First-principles data

Calculations on holes in sodium calcium iridium hydride (NaCaIrH6) [F-43m, no. 216] with r2SCAN + spin-orbit coupling (remark: The holes are so heavy that they may hop rather than move in bands, which the calculation assumes) yield a Seebeck coefficient at 300 K (doping 1e+18 per cm³) of 847 μV/K, a Seebeck coefficient at 300 K (doping 1e+19 per cm³) of 649 μV/K, a Seebeck coefficient at 300 K (doping 1e+20 per cm³) of 450 μV/K and a Seebeck coefficient at 300 K (doping 1e+21 per cm³) of 250 μV/K. With HSE06 + spin-orbit coupling, we obtain for electron carriers in bismuth niobate [I41/a, no. 88] a Seebeck coefficient at 300 K (doping 1e+18 per cm³) of -766 μV/K, a Seebeck coefficient at 300 K (doping 1e+19 per cm³) of -567 μV/K, a Seebeck coefficient at 300 K (doping 1e+20 per cm³) of -369 μV/K and a Seebeck coefficient at 300 K (doping 1e+21 per cm³) of -169 μV/K. Calculations on holes in ScSbTe3 [Pnma, no. 62] with r2SCAN + spin-orbit coupling (remark: The undoped crystal's own electrons and holes change the coefficient by 10 μV/K or more up to 10¹⁸ per cm³ at 600 K and up to 10¹⁹ at 900 K, and the second set's often at heavier doping and lower temperature too. Those values hang on the gap, and on giving electrons and holes the same relaxation time. r2SCAN usually makes a gap too narrow. HSE06 gives these bands a gap of 0.95 eV) yield a Seebeck coefficient at 300 K (doping 1e+18 per cm³) of 504 μV/K, a Seebeck coefficient at 300 K (doping 1e+19 per cm³) of 311 μV/K, a Seebeck coefficient at 300 K (doping 1e+20 per cm³) of 147 μV/K and a Seebeck coefficient at 300 K (doping 1e+21 per cm³) of 27 μV/K. With r2SCAN + spin-orbit coupling, we obtain for holes in bismuth platinate pyrochlore (remark: The undoped crystal's own electrons and holes change the coefficient by 10 μV/K or more up to 10¹⁸ per cm³ at 600 K and up to 10¹⁹ at 900 K, and the second set's often at heavier doping and lower temperature too. Those values hang on the gap, and on giving electrons and holes the same relaxation time. r2SCAN usually makes a gap too narrow. HSE06 gives these bands a gap of 1.83 eV) a Seebeck coefficient at 300 K (doping 1e+18 per cm³) of 522 μV/K, a Seebeck coefficient at 300 K (doping 1e+19 per cm³) of 326 μV/K, a Seebeck coefficient at 300 K (doping 1e+20 per cm³) of 148 μV/K and a Seebeck coefficient at 300 K (doping 1e+21 per cm³) of 40 μV/K. With HSE06, we obtain for holes in PuBr3-type dysprosium chloride a Seebeck coefficient at 300 K (doping 1e+18 per cm³) of 573 μV/K, a Seebeck coefficient at 300 K (doping 1e+19 per cm³) of 376 μV/K, a Seebeck coefficient at 300 K (doping 1e+20 per cm³) of 189 μV/K and a Seebeck coefficient at 300 K (doping 1e+21 per cm³) of 60 μV/K. With r2SCAN + spin-orbit coupling, we obtain for electron carriers in monoclinic AlGaO3 [C2/m, no. 12] a Seebeck coefficient at 300 K (doping 1e+18 per cm³) of -358 μV/K, a Seebeck coefficient at 300 K (doping 1e+19 per cm³) of -173 μV/K and a Seebeck coefficient at 300 K (doping 1e+20 per cm³) of -50 μV/K. With HSE06 + spin-orbit coupling, we obtain for electron carriers in Na2Te2O7 [Imma, no. 74] a Seebeck coefficient at 300 K (doping 1e+18 per cm³) of -389 μV/K, a Seebeck coefficient at 300 K (doping 1e+19 per cm³) of -200 μV/K and a Seebeck coefficient at 300 K (doping 1e+20 per cm³) of -62 μV/K. With r2SCAN + spin-orbit coupling, we obtain for holes in rhombohedral aluminum carbide a Seebeck coefficient at 300 K (doping 1e+18 per cm³) of 670 μV/K, a Seebeck coefficient at 300 K (doping 1e+19 per cm³) of 472 μV/K, a Seebeck coefficient at 300 K (doping 1e+20 per cm³) of 275 μV/K and a Seebeck coefficient at 300 K (doping 1e+21 per cm³) of 93 μV/K. Calculations on electron carriers in iridium(III) bromide [C2/m, no. 12] with HSE06 + spin-orbit coupling yield a Seebeck coefficient at 300 K (doping 1e+18 per cm³) of -666 μV/K, a Seebeck coefficient at 300 K (doping 1e+19 per cm³) of -469 μV/K, a Seebeck coefficient at 300 K (doping 1e+20 per cm³) of -280 μV/K and a Seebeck coefficient at 300 K (doping 1e+21 per cm³) of -125 μV/K. With r2SCAN + spin-orbit coupling, we obtain for electron carriers in double perovskite barium zinc tungstate a Seebeck coefficient at 300 K (doping 1e+18 per cm³) of -667 μV/K, a Seebeck coefficient at 300 K (doping 1e+19 per cm³) of -469 μV/K, a Seebeck coefficient at 300 K (doping 1e+20 per cm³) of -275 μV/K and a Seebeck coefficient at 300 K (doping 1e+21 per cm³) of -107 μV/K. With r2SCAN + spin-orbit coupling, we obtain for holes in barium vanadium nitride (BaVN2) [Cmce, no. 64] (remark: The undoped crystal's own electrons and holes change the coefficient by 10 μV/K or more up to 10¹⁸ per cm³ at 300 K, up to 10²⁰ at 600 K and up to 10²¹ at 900 K, and the second set's often at heavier doping and lower temperature too. Those values, of which some even have their sign reversed, hang on the gap, and on giving electrons and holes the same relaxation time. r2SCAN usually makes a gap too narrow) a Seebeck coefficient at 300 K (doping 1e+18 per cm³) of 478 μV/K, a Seebeck coefficient at 300 K (doping 1e+19 per cm³) of 354 μV/K, a Seebeck coefficient at 300 K (doping 1e+20 per cm³) of 174 μV/K and a Seebeck coefficient at 300 K (doping 1e+21 per cm³) of 62 μV/K. With r2SCAN + spin-orbit coupling, we obtain for holes in LiBaAlF6 [P21/c] (remark: The holes are so heavy that they may hop rather than move in bands, which the calculation assumes) a Seebeck coefficient at 300 K (doping 1e+18 per cm³) of 844 μV/K, a Seebeck coefficient at 300 K (doping 1e+19 per cm³) of 646 μV/K, a Seebeck coefficient at 300 K (doping 1e+20 per cm³) of 448 μV/K and a Seebeck coefficient at 300 K (doping 1e+21 per cm³) of 249 μV/K. With r2SCAN + spin-orbit coupling, we obtain for electron carriers in NaZn2HP2O8 [P-1, no. 2] a Seebeck coefficient at 300 K (doping 1e+18 per cm³) of -407 μV/K, a Seebeck coefficient at 300 K (doping 1e+19 per cm³) of -216 μV/K and a Seebeck coefficient at 300 K (doping 1e+20 per cm³) of -70 μV/K. Calculations on electrons in K2CdPb [Cmcm] with r2SCAN + spin-orbit coupling (remark: The undoped crystal's own electrons and holes change the coefficient by 10 μV/K or more up to 10¹⁸ per cm³ at 300 K, up to 10¹⁹ at 600 K and up to 10²⁰ at 900 K, and the second set's often at heavier doping and lower temperature too. Those values hang on the gap, and on giving electrons and holes the same relaxation time. r2SCAN usually makes a gap too narrow. HSE06 gives these bands a gap of 0.36 eV) yield a Seebeck coefficient at 300 K (doping 1e+18 per cm³) of -333 μV/K, a Seebeck coefficient at 300 K (doping 1e+19 per cm³) of -294 μV/K, a Seebeck coefficient at 300 K (doping 1e+20 per cm³) of -124 μV/K and a Seebeck coefficient at 300 K (doping 1e+21 per cm³) of -38 μV/K. Calculations on electrons in YScO2S [P4mm] with r2SCAN + spin-orbit coupling yield a Seebeck coefficient at 300 K (doping 1e+18 per cm³) of -540 μV/K, a Seebeck coefficient at 300 K (doping 1e+19 per cm³) of -344 μV/K, a Seebeck coefficient at 300 K (doping 1e+20 per cm³) of -161 μV/K and a Seebeck coefficient at 300 K (doping 1e+21 per cm³) of -54 μV/K. Calculations on electron carriers in strontium lanthanum aluminum sulfide (SrLaAlS4) [P21/m, no. 11] with r2SCAN + spin-orbit coupling yield a Seebeck coefficient at 300 K (doping 1e+18 per cm³) of -442 μV/K, a Seebeck coefficient at 300 K (doping 1e+19 per cm³) of -248 μV/K, a Seebeck coefficient at 300 K (doping 1e+20 per cm³) of -89 μV/K and a Seebeck coefficient at 300 K (doping 1e+21 per cm³) of -20 μV/K.